Computed values

PET-OMAD-S (machine-learned potential) gives B₄AsPN₂ (P-42m) a formation energy of -0.18 eV atom⁻¹.